Calculated properties

| formula | symmetry | case | theory | remark | S (600 K, doping 1e+18 cm⁻³) [μV/K] | S (600 K, doping 1e+19 cm⁻³) [μV/K] | S (600 K, doping 1e+20 cm⁻³) [μV/K] | S (600 K, doping 1e+21 cm⁻³) [μV/K] |
|---|---|---|---|---|---|---|---|---|
| GaNbPt | F4̄3m | free carriers (electrons) | r²SCAN with spin–orbit coupling | The undoped crystal's own electrons and holes change the coefficient by 10 μV/K or more up to 10¹⁸ per cm³ at 600 K and up to 10¹⁹ at 900 K, and the second set's often at heavier doping and lower temperature too. Those values hang on the gap, and on giving electrons and holes the same relaxation time. HSE06 gives these bands a gap of 0.92 eV | -486 | -312 | -143 | -51 |